| crystal | case | functional | remark | result |
|---|---|---|---|---|
| the aqueous oxidation of the Si-H bond of SiH-H on an edge of a ten-atom cage cut from silicon and capped with H, as on a (100) face (a cluster model of silicon) by peracetic acid | 3 further explicit waters, etchant at 1 mol/L, multistep oxidation | ωB97M-V/SMD//B3LYP-D4 | this method missed its lab check; in ωB97M-V/SMD it lies below a neighboring minimum, so is no barrier from that side | free energy of activation from the separated reactants to the first transition state at 25 °C (Si–O bond formation with 2 hydrogen transfers) 89.4 kJ/mol |
| gas-phase oxidative addition MoCp(CO)(NO) + SiH2Cl2 → Mo(SiH2Cl)CpCl(CO)(NO) | - | transition-state theory with Eckart tunneling on r2SCAN-D4//ωB97X-D3(BJ) (ωB97X-V for some structures) | the same calculation in ωB97M-V missed its lab check on rates; overstated, as the saddle lies below the reactants; may be far slower at low pressure | log10 rate constant (cm3 molecule-1 s-1, 100 °C, high-P limit) -9.6; log10 rate constant (cm3 molecule-1 s-1, 200 °C, high-P limit) -9.7; log10 rate constant (cm3 molecule-1 s-1, 300 °C, high-P limit) -10.3; log10 rate constant (cm3 molecule-1 s-1, 400 °C, high-P limit) -11.1 |
| bixbyite scandia | aluminum-for-scandium substitution ($\mathrm{Al_{Sc}}$), lowest-energy structure taken separately for each charge | HSE06 | not checked against measurements | trace of the relaxation volume tensor for q = +1, E$_F$ at the VBM -6.0 Å³; V$_{rel}$ (q = +1, E$_F$ = CBM) -4.7 Å³ |
| O$_2$ adsorbed on the N/Ti-terminated TiN(100) surface | - | RPBE//rev-vdW-DF2 | the same calculation in rev-vdW-DF2 missed its lab check | ΔE$_{ads}$ (negative for stable adsorption) -2.40 eV; formation energy ΔE$_f$ with respect to gaseous H$_2$O and H$_2$ 2.32 eV |
| the reaction PhEt* + O* → cyclo[C(CHCH3)CHCHCHCHCH]* + OH* on Ru(0001) | PhEt: ethylbenzene | RPBE//rev-vdW-DF2 | a lower path, on which other bonds change too, may exist | activation barrier with respect to the separately adsorbed reactants 1.44 eV |
| cyclo[C(CH$_2$CH$_3$)(O)CHCHCHCH]* → cyclo[C(CH$_2$CH$_3$)(O)CHCCHCH]* + H* on Rh(211) | - | optB88-vdW//rev-vdW-DF2 | the same calculation in rev-vdW-DF2 missed its lab check | forward activation barrier from the adsorbed reactant 0.95 eV |
| electron-induced heterolytic cleavage HNO → NO⁺ + H⁻ in the gas phase | - | ωB97M-V//ωB97X-D3(BJ) | not checked against measurements | thermodynamic threshold energy at 0 K 10.57 eV |
| gaseous tetramethoxozirconium (Zr(OMe)4) | C atom (bonded to 3 H and O; one of 4 alike), single molecule in vacuum | PBEsol ΔSCF on r2SCAN+rVV10 geometries | its lab check passed, but lacked some of these elements | vacuum-referenced C 1s core-level binding energy calibrated against one experimental peak 291.86 eV; carbon 1s core-electron binding energy shift (ΔCEBE) from C bonded to 4 H in gaseous CH$_4$ 1.02 eV |